DFT results

compound  symmetry  case  method  remark  result
NbSSe  R3m  atomically thin sheet, 4L  PBE+D2  doubtful  work function 5.83 eV
CsTlF3  Fm-3m  -  PBEsol+D3(BJ)  -  V/N 21.0 Å³ per atom
scandium aluminate  C2/m  -  hybrid DFT (HSE06)  -  calculated energy band gap 6.09 eV
Al₄ZnCu  I422  -  DFT (PBEsol)  without LO-TO splitting  highest-frequency Γ mode without LO–TO splitting 315 cm⁻¹